At the r²SCAN+rVV10 level, Si_1 on Os(0001) shows a nearest-neighbour distance to Os at the saddle point for the most facile hop of 2.35 Å, a h_TS of the easiest hop (zero at the clean surface's outermost atom) of 1.87 Å, a Bader charge at the transition state of the lowest-barrier hop of 0.70 e and a magnitude of the adatom's Hirshfeld spin moment at the transition state of the lowest-barrier hop of 0.00 μ_B.